Calculated properties

| Formula | System | Method | Remark | Result |
|---|---|---|---|---|
| gas-phase reaction YCl3(NCMe) → YCl3 + MeCN | NCMe: acetonitrile | PBE0-D3(BJ) | - | initial-state Y-N bond length for the ligand that is lost 2.401 Å; Wiberg-Mayer bond order to the leaving group (total) 0.38; relaxed force constant of the cleaved bond, before cleavage 90 N/m; Bader fragment charge of the leaving ligand before dissociation 0.06 e; vertical electronic dissociation energy (unrelaxed fragments) 137 kJ/mol |
| gas-phase reaction Zn(iPr)2 + NH3 → Zn(iPr)(NH2) + C3H8 | - | PBE0-D3(BJ) | - | absolute value of the TS imaginary frequency 1525 1/cm; R_TS(N-H) for bond breaking 1.299 Å; R_TS(Zn-C) for bond breaking 2.295 Å; forming C-H bond length in the transition state 1.470 Å; forming Zn-N bond length in the transition state 2.003 Å |
| In-Ga-Zn oxide (amorphous, 2:1:2 metal atomic ratio) | Zn atom (bonded to 5 O; 2.95 Å from the defect) at an O vacancy holding one H (charge +1; as H on metal; the missing O was bonded to 2 Ga and 1 Zn; nearest metals Ga at 1.8 Å, Zn at 2.1 Å, Ga at 2.3 Å, Zn at 2.9 Å and In at 3.2 Å) | LAK on r2SCAN geometries | such values missed their lab check; a learned potential made the glass | ⁶⁷Zn quadrupolar coupling constant C_Q -18.8 MHz |
| electron-impact cracking of Ni(CO)2(PF3) gas to Ni(CO)2⁺ + PF3 + 2e⁻ | - | B2GP-PLYP-D3(BJ)//ωB97X-D3(BJ) | not checked against measurements; the double hybrid and the other functionals disagree | 0 K thermochemical threshold energy 10.53 eV |